First-principles data

Q: What does PBEsol give for Au₂Ag₃In (P-6m2)?
A: The C33 is 165.1 GPa, the C44 is 32.24 GPa, the direction-averaged Drude plasma frequency is 7.422 eV, the bare in-plane plasma frequency ω_p,ab is 7.365 eV, the unscreened plasma frequency along c is 7.535 eV and the ρ_0λ averaged over transport directions is 11.10 10⁻¹⁶ Ω m².

Q: What does HSE06 give for TaMo₂W₃ (P4/mmm)?
A: The C33 is 500.4 GPa, the C44 is 116.4 GPa, the Poisson's ratio ν_H in the Hill approximation is 0.307, the longitudinal acoustic velocity (polycrystalline average) is 5.424 km s⁻¹, the transverse elastic wave velocity in the polycrystal is 2.861 km s⁻¹ and the Debye temperature Θ_D from the average sound velocity is 378.1 K.

Q: What does PBEsol give for Pd₃InSnBi (R3)?
A: The C33 is 158.5 GPa, the C44 is 29.90 GPa, the Poisson's ratio ν_H in the Hill approximation is 0.431, the longitudinal acoustic velocity (polycrystalline average) is 3.437 km s⁻¹, the transverse elastic wave velocity in the polycrystal is 1.194 km s⁻¹ and the Debye temperature Θ_D from the average sound velocity is 148.6 K.

Task: estimate the PBEsol result for tungsten phosphide (WP) (P-6m2).
Answer: C33 546.5 GPa, C44 190.8 GPa, maximum phonon frequency at Γ (simulation cell) 405.1 cm-1, Poisson's ratio ν_H in the Hill approximation 0.256, longitudinal acoustic velocity (polycrystalline average) 6.073 km s⁻¹ and transverse elastic wave velocity in the polycrystal 3.477 km s⁻¹

Task: estimate the vdW-DF2 result for Al₂NP (P3m1).
Answer: C33 230.4 GPa, C44 56.20 GPa, Poisson's ratio ν_H in the Hill approximation 0.241, empirically predicted hardness H_V 9.642 GPa, longitudinal acoustic velocity (polycrystalline average) 8.500 km s⁻¹ and transverse elastic wave velocity in the polycrystal 4.968 km s⁻¹

Task: estimate the PBEsol result for TaWSi₂C₄ (P3m1).
Answer: C33 474.2 GPa, C44 38.61 GPa, Poisson's ratio ν_H in the Hill approximation 0.342, longitudinal acoustic velocity (polycrystalline average) 6.332 km s⁻¹, transverse elastic wave velocity in the polycrystal 3.102 km s⁻¹ and Debye temperature Θ_D from the average sound velocity 456.3 K

Q: What does r2SCAN give for TiSi₄C₅ (I-4)?
A: The C33 is 341.3 GPa, the C44 is 169.3 GPa, the Poisson's ratio ν_H in the Hill approximation is 0.241, the longitudinal acoustic velocity (polycrystalline average) is 10.75 km s⁻¹, the transverse elastic wave velocity in the polycrystal is 6.282 km s⁻¹ and the Debye temperature Θ_D from the average sound velocity is 936.2 K.

Task: estimate the PBEsol result for ZrOsGa (P-62m).
Answer: C33 271.9 GPa, C44 144.1 GPa, Poisson's ratio ν_H in the Hill approximation 0.270, longitudinal acoustic velocity (polycrystalline average) 5.419 km s⁻¹, transverse elastic wave velocity in the polycrystal 3.042 km s⁻¹ and Debye temperature Θ_D from the average sound velocity 398.6 K

Task: estimate the PBEsol result for CaAuMgSi₂ (I-4m2).
Answer: C33 170.7 GPa, C44 55.78 GPa, Poisson's ratio ν_H in the Hill approximation 0.246, longitudinal acoustic velocity (polycrystalline average) 5.111 km s⁻¹, transverse elastic wave velocity in the polycrystal 2.967 km s⁻¹ and Debye temperature Θ_D from the average sound velocity 367.8 K

Q: What does rVV10 give for Ti3Se5Te (P3m1)?
A: The C33 is 42.59 GPa, the C44 is 12.73 GPa and the Poisson's ratio ν_H in the Hill approximation is 0.252.

Q: What does PBEsol give for VMoPd (P4/nmm)?
A: The C33 is 315.7 GPa, the C44 is 79.21 GPa, the Poisson's ratio ν_H in the Hill approximation is 0.346, the longitudinal acoustic velocity (polycrystalline average) is 5.877 km s⁻¹, the transverse elastic wave velocity in the polycrystal is 2.853 km s⁻¹ and the Debye temperature Θ_D from the average sound velocity is 393.1 K.

Q: What does PBEsol give for Sn5Ge4Pb3 (P3m1)?
A: The C33 is 83.32 GPa, the C44 is 17.63 GPa, the Poisson's ratio ν_H in the Hill approximation is 0.294, the longitudinal acoustic velocity (polycrystalline average) is 3.293 km s⁻¹, the transverse elastic wave velocity in the polycrystal is 1.780 km s⁻¹ and the Debye temperature Θ_D from the average sound velocity is 186.1 K.

Task: estimate the PBEsol result for Ta2Pd (I4/mcm).
Answer: C33 428.6 GPa, C44 80.01 GPa, direction-averaged Drude plasma frequency 3.671 eV, bare in-plane plasma frequency ω_p,ab 3.267 eV, unscreened plasma frequency along c 4.369 eV and ρ_0λ averaged over transport directions 12.00 10⁻¹⁶ Ω m²

Task: estimate the PBEsol result for Ta2WSiC4 (P3m1).
Answer: C33 403.6 GPa, C44 48.32 GPa, Poisson's ratio ν_H in the Hill approximation 0.370, longitudinal acoustic velocity (polycrystalline average) 5.543 km s⁻¹, transverse elastic wave velocity in the polycrystal 2.515 km s⁻¹ and Debye temperature Θ_D from the average sound velocity 362.0 K

Task: estimate the rVV10 result for palladium dioxide (PdO₂) (P-3m1) (remark: doubtful: it relaxed to a cell whose proportions differ from the given one's by over 8%).
Answer: C33 54.16 GPa, C44 20.10 GPa and Poisson's ratio ν_H in the Hill approximation 0.251

Q: What does HSE06 give for BaPt₃Cu₂ (P6/mmm)?
A: The C33 is 229.6 GPa, the C44 is 54.86 GPa, the Poisson's ratio ν_H in the Hill approximation is 0.294, the longitudinal acoustic velocity (polycrystalline average) is 4.038 km s⁻¹, the transverse elastic wave velocity in the polycrystal is 2.180 km s⁻¹ and the Debye temperature Θ_D from the average sound velocity is 275.7 K.

Q: What does r2SCAN give for MgCdO2 (R-3m)?
A: The C33 is 295.0 GPa, the C44 is 68.25 GPa, the Poisson's ratio ν_H in the Hill approximation is 0.286, the longitudinal acoustic velocity (polycrystalline average) is 6.439 km s⁻¹, the transverse elastic wave velocity in the polycrystal is 3.525 km s⁻¹ and the Debye temperature Θ_D from the average sound velocity is 522.8 K.

Task: estimate the PBEsol result for Cu2ZnHfS4 (I-42m).
Answer: C33 101.0 GPa, C44 19.39 GPa, Poisson's ratio ν_H in the Hill approximation 0.405, longitudinal acoustic velocity (polycrystalline average) 4.476 km s⁻¹, transverse elastic wave velocity in the polycrystal 1.788 km s⁻¹ and Debye temperature Θ_D from the average sound velocity 225.1 K

Q: What does HSE06 give for Sc₃CoAl₃Si₂ (P-62m)?
A: The C33 is 221.1 GPa, the C44 is 116.2 GPa, the maximum phonon frequency at Γ (simulation cell) is 388.3 cm-1, the Poisson's ratio ν_H in the Hill approximation is 0.181, the longitudinal acoustic velocity (polycrystalline average) is 8.039 km s⁻¹ and the transverse elastic wave velocity in the polycrystal is 5.019 km s⁻¹.

Task: estimate the rVV10 result for HfTiPtS6 (P3m1).
Answer: C33 41.35 GPa, C44 13.62 GPa and Poisson's ratio ν_H in the Hill approximation 0.240

Task: estimate the PBEsol result for WPtAg (P4/nmm).
Answer: C33 290.8 GPa, C44 72.60 GPa, Poisson's ratio ν_H in the Hill approximation 0.334, longitudinal acoustic velocity (polycrystalline average) 4.321 km s⁻¹, transverse elastic wave velocity in the polycrystal 2.155 km s⁻¹ and Debye temperature Θ_D from the average sound velocity 287.7 K

Q: What does r2SCAN give for GdSH (P6₃/mmc)?
A: The C33 is 173.7 GPa, the C44 is 68.30 GPa, the largest local magnetic moment (spin contribution) is 6.833 μ_B, the Poisson's ratio ν_H in the Hill approximation is 0.199, the longitudinal acoustic velocity (polycrystalline average) is 5.271 km s⁻¹ and the transverse elastic wave velocity in the polycrystal is 3.232 km s⁻¹.

Task: estimate the WC result for NaAg₂TlCl₆ (R3).
Answer: C33 33.96 GPa, C44 6.80 GPa, Poisson's ratio ν_H in the Hill approximation 0.404, longitudinal acoustic velocity (polycrystalline average) 3.031 km s⁻¹, transverse elastic wave velocity in the polycrystal 1.217 km s⁻¹ and Debye temperature Θ_D from the average sound velocity 140.7 K

Task: estimate the PBEsol result for ZrTi₄VN₆ (P3m1).
Answer: C33 507.8 GPa, C44 223.1 GPa, Poisson's ratio ν_H in the Hill approximation 0.240, longitudinal acoustic velocity (polycrystalline average) 9.508 km s⁻¹, transverse elastic wave velocity in the polycrystal 5.558 km s⁻¹ and Debye temperature Θ_D from the average sound velocity 864.9 K